r2SCAN gives PtCoSi2 (space group P4mm, tetragonal) (remark: doubtful) a DOS within ~0.4 eV of EF of 0.450 states/eV per atom. RPBE gives CoNiAg2Cu4 (space group P4/mmm) (1 + 1 superlattice) (remark: not the ground state) a DOS within ~0.4 eV of EF of 0.779 states/eV per atom, a spin polarisation in the vicinity of the Fermi level of -53.89 % and a maximum spin magnetic moment on a single atom of 1.568 μB. LDA gives Ni2Co2GeSi3 (space group Pm, monoclinic) a DOS within ~0.4 eV of EF of 0.351 states/eV per atom. PBE gives Pt2NiPdSi4 (space group Pm) (1 + 1 superlattice) a DOS within ~0.4 eV of EF of 0.277 states/eV per atom. PBE predicts that rutile VO2 (space group P42/mnm) has a DOS within ~0.4 eV of EF of 0.502 states/eV per atom, a spin polarisation in the vicinity of the Fermi level of 89.73 % and a maximum spin magnetic moment on a single atom of 0.839 μB. LDA predicts that VMoTeSSe2 (space group P3m1, trigonal) (2/2 SL) has a DOS within ~0.4 eV of EF of 0.410 states/eV per atom, a spin polarisation in the vicinity of the Fermi level of -20.77 % and a maximum spin magnetic moment on a single atom of 0.811 μB. rev-vdW-DF2 predicts that WTaS4 (space group P-6m2, hexagonal) has a DOS within ~0.4 eV of EF of 0.332 states/eV per atom. PBEsol gives NbTaCN (space group Pm, monoclinic) a DOS within ~0.4 eV of EF of 0.507 states/eV per atom.